Calculated properties

GFN1-xTB (tight binding) gives ordered InP0.8As0.2 in #44 (remark: without LO-TO splitting) a maximum zone-center phonon frequency (no LO-TO splitting) of 346 cm^-1.
MACE-MPA-0 (machine-learned potential) gives WPtCd in P4/nmm (-1.5% biaxial strain in the (001) plane) (remark: without LO-TO splitting) a maximum zone-center phonon frequency (no LO-TO splitting) of 168 cm^-1.
r²SCAN predicts that Pt3Au6ZnHg2 in #35 (biaxial ε_∥ = +2%, (100) plane) (remark: without LO-TO splitting) has a maximum zone-center phonon frequency (no LO-TO splitting) of 174 cm^-1.
SevenNet-0 (machine-learned potential) gives ordered Zr0.5Ti0.5Fe2 in #216 (remark: without LO-TO splitting) a maximum zone-center phonon frequency (no LO-TO splitting) of 320 cm^-1.
r²SCAN gives PbTiO3 in Pm-3m (on the lattice of PbWO3) (remark: without LO-TO splitting) a maximum zone-center phonon frequency (no LO-TO splitting) of 445 cm^-1. As measured, unstrained PbTiO3 (tetragonal, P4mm) has a highest zone-centre phonon of 794 cm⁻¹ (single crystal, A1(LO3) mode, Raman).
PBEsol predicts that cubic titanium(IV) carbide (-1% axial strain in the [111] direction) (remark: without LO-TO splitting) has a maximum zone-center phonon frequency (no LO-TO splitting) of 551 cm^-1.
PBEsol gives CaMgRh2O2 in #69 (remark: without LO-TO splitting) a maximum zone-center phonon frequency (no LO-TO splitting) of 737 cm^-1.
PBEsol gives CsCoO2 in #129 (remark: not the ground state; doubtful: it relaxed to a cell whose proportions differ from the given one's by over 8%; without LO-TO splitting) a maximum zone-center phonon frequency (no LO-TO splitting) of 718 cm^-1.
PBEsol predicts that VMnRu2 in P4/mmm (remark: without LO-TO splitting) has a maximum zone-center phonon frequency (no LO-TO splitting) of 278 cm^-1.
PBEsol predicts that K2ZnGeCl6 in #146 (biaxial ε_∥ = +3%, (10-10) plane) (remark: without LO-TO splitting) has a maximum zone-center phonon frequency (no LO-TO splitting) of 347 cm^-1.
SOGGA predicts that ordered AuGaSe1.5Te0.5 in #5 (remark: without LO-TO splitting) has a maximum zone-center phonon frequency (no LO-TO splitting) of 239 cm^-1.
PET-OMAD-S (machine-learned potential) predicts that BaCaZn in #129 (remark: without LO-TO splitting) has a maximum zone-center phonon frequency (no LO-TO splitting) of 163 cm^-1.
r²SCAN predicts that ordered Rb0.5Cs0.5InSe2 in #187 (remark: without LO-TO splitting) has a maximum zone-center phonon frequency (no LO-TO splitting) of 207 cm^-1.
r²SCAN gives BaN2 (barium diazenide) in #15 (remark: without LO-TO splitting) a maximum zone-center phonon frequency (no LO-TO splitting) of 1610 cm^-1.
r2SCAN+D3(BJ) gives Zr2PbGeS6Se2 in #8 (at 3 GPa) (remark: without LO-TO splitting) a maximum zone-center phonon frequency (no LO-TO splitting) of 534 cm^-1.
vdW-DF2 gives ordered Cd0.25Zn0.25Hg0.5S0.25Te0.75 in #38 (remark: without LO-TO splitting) a maximum zone-center phonon frequency (no LO-TO splitting) of 193 cm^-1.
r2SCAN+D3(BJ) gives ordered AlSCl0.5Br0.5 in #8 (remark: without LO-TO splitting) a maximum zone-center phonon frequency (no LO-TO splitting) of 565 cm^-1.
r²SCAN gives NiAs-type ScTe in P63/mmc (remark: without LO-TO splitting) a maximum zone-center phonon frequency (no LO-TO splitting) of 211 cm^-1.
PBEsol predicts that chalcopyrite-type CuPN2 (remark: without LO-TO splitting) has a maximum zone-center phonon frequency (no LO-TO splitting) of 980 cm^-1.
r²SCAN gives LaMn2AlGaC in P4mm (remark: doubtful; without LO-TO splitting) a maximum zone-center phonon frequency (no LO-TO splitting) of 435 cm^-1.
r2SCAN+D3(BJ)-ATM predicts that ordered Cd0.25Zn0.75S0.25Te0.75 in #160 (remark: without LO-TO splitting) has a maximum zone-center phonon frequency (no LO-TO splitting) of 262 cm^-1.
PBEsol predicts that Ba2CaO3 in C2/c (remark: without LO-TO splitting) has a maximum zone-center phonon frequency (no LO-TO splitting) of 552 cm^-1.
LDA predicts that AlTlBi2 in #122 (remark: without LO-TO splitting) has a maximum zone-center phonon frequency (no LO-TO splitting) of 283 cm^-1.
SevenNet-0 (machine-learned potential) predicts that LaBiRuAlO6 in #146 (at 6 GPa) (remark: without LO-TO splitting) has a maximum zone-center phonon frequency (no LO-TO splitting) of 703 cm^-1.